DFT results

According to PBEsol on HSE06 geometries, an O vacancy (charge 0; 0.1 Å into the amorphous HfO2 from the interface; nearest its centre are Zn at 1.5 Å, Hf at 2.0 Å and O at 2.1 Å) in a stack of amorphous HfO2 film on amorphous In3GaZn2O8 (remark: atoms' shifts narrowly missed their lab check; one small model of the interface) has a defect-induced Zn 2p BE shift in the initial-state approximation (one atom, 1.5 Å from the defect center) of 0.45 eV, a defect-induced Hf 4f BE shift in the initial-state approximation (one atom, 2.0 Å from the defect center) of 0.29 eV, a defect-induced O 1s BE shift in the initial-state approximation (one atom, 2.1 Å from the defect center) of 0.34 eV, a defect-induced Hf 4f BE shift in the initial-state approximation (one atom, 2.3 Å from the defect center) of 0.14 eV, a defect-induced Zn 2p BE shift in the initial-state approximation (one atom, 2.6 Å from the defect center) of 0.22 eV and a defect-induced O 1s BE shift in the initial-state approximation (one atom, 2.6 Å from the defect center) of 0.24 eV.